ordered Cu5Sn0.5Ge0.5 (C2/m) by HSE06 -> density of states N(E) averaged over approximately E_F ± 0.4 eV 0.220 states/eV per atom, energy relative to the composition-weighted average of Cu5Ge and Cu5Sn in their Cmmm forms 4.424 meV per atom
SrCa3Rh6Zn2 (R3m) by rev-vdW-DF2 -> density of states N(E) averaged over approximately E_F ± 0.4 eV 0.874 states/eV per atom
MnFePtNi3 (P4mm) by AM05 -> density of states N(E) averaged over approximately E_F ± 0.4 eV 1.263 states/eV per atom, spin polarisation near the Fermi level -22.07 %, largest atomic spin magnetic moment 3.231 μB
ordered ZrTe0.75Se0.25 (I4mm) by vdW-DF3-opt1 -> density of states N(E) averaged over approximately E_F ± 0.4 eV 0.571 states/eV per atom, energy relative to the composition-weighted average of ZrTe and ZrSe in their P4/nmm forms 17.31 meV per atom